Computed values

Ni$_{3}$RuSi$_{4}$ (Pm) by SevenNet-0 (machine-learned potential) → volume 12.6 Å3/atom